First-principles data

DFT-PBEsol gives ordered Mg0.2Hg0.8Te (I-4m2, tetragonal) (sheared by +2.25% between the [110] and [001] axes) a mean distance to the nearest neighbour of 2.808 Å, a shortest distance from Mg to its first shell of neighbours of 2.784 Å and a longest distance from Mg to its first shell of neighbours of 2.795 Å.

DFT-PBEsol gives rocksalt LiCl (+2% biaxial strain in (110), no Poisson relaxation) a mean distance to the nearest neighbour of 2.556 Å, a shortest distance from Li to its first shell of neighbours of 2.556 Å and a longest distance from Li to its first shell of neighbours of 2.581 Å.

DFT-PBEsol predicts that CoNiGeSi (P2_1/m, monoclinic) (in the unit cell of PtNiGeSi) has a mean distance to the nearest neighbour of 2.353 Å and a mean distance from the Co site to its 10 nearest neighbours of 2.577 Å.

DFT-PBE predicts that PbSi2CGe2 (P3m1) (on the lattice of SnSi2CGe2) has a mean distance to the nearest neighbour of 2.226 Å and a mean distance from the Pb site to its 4 nearest neighbours of 2.650 Å.

DFT-PBEsol predicts that BiGaPAs (Pmm2, orthorhombic) (in the unit cell of LuGaPAs) has a mean distance to the nearest neighbour of 2.447 Å and a mean distance from the Bi site to its 4 nearest neighbours of 2.745 Å.

DFT (LDA) predicts that the manganese nickel phosphide MnNiP (P-62m, hexagonal) (-3.6% biaxial strain in (0001), no Poisson relaxation) has a mean distance to the nearest neighbour of 2.166 Å, a shortest distance from Mn to its first shell of neighbours of 2.276 Å and a longest distance from Mn to its first shell of neighbours of 2.607 Å.

rev-vdW-DF2 predicts that PtPdSTe (R3m, rhombohedral) (in the unit cell of PtNiSTe) has a mean distance to the nearest neighbour of 2.470 Å and a mean distance from the Pd site to its 7 nearest neighbours of 2.662 Å.

DFT-PBEsol predicts that a nanosheet of tantalum palladium sulfide Ta2PdS6 (in-plane strain: +1.5%, biaxial) has a mean distance to the nearest neighbour of 2.400 Å, a height between the outermost atoms of 3.591 Å, a shortest distance from S to its first shell of neighbours of 2.331 Å and a longest distance from S to its first shell of neighbours of 2.598 Å.

DFT-PBE gives the hafnium niobium molybdenum nitride Hf2NbMoN4 (P3m1, trigonal) (+1.6% biaxial strain in (0001), no Poisson relaxation) a mean distance to the nearest neighbour of 2.267 Å, a shortest distance from Hf to its first shell of neighbours of 2.268 Å and a longest distance from Hf to its first shell of neighbours of 2.302 Å.

DFT-PBEsol predicts that the yttrium scandium indium nitride YScIn2N4 (P2/m, monoclinic) (+1% strain along [100], no Poisson relaxation) has a mean distance to the nearest neighbour of 2.308 Å, a shortest distance from Y to its first shell of neighbours of 2.342 Å and a longest distance from Y to its first shell of neighbours of 2.353 Å.

DFT-PBEsol gives L12 Ni3Fe (Pm-3m, cubic) (+2.4% biaxial strain in (001), no Poisson relaxation) a mean distance to the nearest neighbour of 2.495 Å, a shortest distance from Fe to its first shell of neighbours of 2.495 Å and a longest distance from Fe to its first shell of neighbours of 2.525 Å.

DFT-PBE gives the indium gallium arsenide InGa2As3 (Cm, monoclinic) (sheared by +4.5% between the [100] and [010] axes) a mean distance to the nearest neighbour of 2.521 Å, a shortest distance from Ga to its first shell of neighbours of 2.466 Å and a longest distance from Ga to its first shell of neighbours of 2.563 Å.

DFT-PBEsol predicts that the hafnium tungsten carbide HfW4C5 (R-3m, rhombohedral) (in the unit cell of HfTa4C5) has a mean distance to the nearest neighbour of 2.212 Å and a mean distance from the W site to its 6 nearest neighbours of 2.218 Å.

DFT-PBEsol gives the indium aluminum oxide InAlO3 (R32, rhombohedral) (+2.25% strain along [0001], no Poisson relaxation) a mean distance to the nearest neighbour of 1.988 Å, a shortest distance from Al to its first shell of neighbours of 1.938 Å and a longest distance from Al to its first shell of neighbours of 2.002 Å.

DFT-r2SCAN gives O3-NaCoO2 (R-3m) (+2.4% uniaxial strain along [1-100], other dimensions held) a mean distance to the nearest neighbour of 2.034 Å, a shortest distance from Co to its first shell of neighbours of 1.942 Å and a longest distance from Co to its first shell of neighbours of 1.962 Å.

DFT-PBEsol predicts that ordered Hf0.5Zr0.5NbO4 (Pmm2, orthorhombic) (+1% biaxial strain in (001), no Poisson relaxation) has a mean distance to the nearest neighbour of 2.055 Å, a shortest distance from Nb to its first shell of neighbours of 2.027 Å and a longest distance from Nb to its first shell of neighbours of 2.386 Å.

PBE+D3(BJ) predicts that Ga2SeS (R3m) has a mean distance to the nearest neighbour of 2.409 Å, a lattice constant a of 3.681 Å and a mean distance from the Ga site to its 4 nearest neighbours of 2.419 Å.

DFT-PBEsol predicts that the lithium barium tantalum oxide Li2BaTa2O7 (I4/mmm, tetragonal) (in the unit cell of Li2SrTa2O7) has a mean distance to the nearest neighbour of 2.036 Å and a mean distance from the Ba site to its 12 nearest neighbours of 2.797 Å.

DFT-PBEsol gives a nanosheet of PbSnGeTe4 (in-plane strain: -0.8%, biaxial) a mean distance to the nearest neighbour of 2.931 Å, a height between the outermost atoms of 11.17 Å, a shortest distance from Ge to its first shell of neighbours of 2.847 Å and a longest distance from Ge to its first shell of neighbours of 3.021 Å.

DFT-PBE gives the aluminum tantalum oxide AlTaO4 (I4_1md, tetragonal) (+3% biaxial strain in (001), no Poisson relaxation) a mean distance to the nearest neighbour of 1.938 Å, a shortest distance from O to its first shell of neighbours of 1.931 Å and a longest distance from O to its first shell of neighbours of 2.066 Å.

DFT-PBEsol gives Ba2TiNbS6 (P-3m1) (-2.4% uniaxial strain along [1-100], other dimensions held) a mean distance to the nearest neighbour of 2.602 Å, a shortest distance from Ba to its first shell of neighbours of 3.306 Å and a longest distance from Ba to its first shell of neighbours of 3.420 Å.

PBE+D3(BJ) gives the niobium tungsten sulfide NbWS4 (P-6m2, hexagonal) (sheared by +1.12% between the [1-100] and [11-20] axes) a mean distance to the nearest neighbour of 2.431 Å, a shortest distance from W to its first shell of neighbours of 2.416 Å and a longest distance from W to its first shell of neighbours of 2.425 Å.

DFT-PBE gives ordered Rb0.5Li0.5TaO3 (R32, rhombohedral) (in the unit cell of KLiTa2O6) a mean distance to the nearest neighbour of 2.095 Å and a mean distance from the Rb site to its 12 nearest neighbours of 2.803 Å.

DFT-PBE predicts that the Au-Zn compound AuZn (Pm-3m, cubic) (in the unit cell of CuZn) has a mean distance to the nearest neighbour of 2.563 Å and a mean distance from the Au site to its 8 nearest neighbours of 2.563 Å.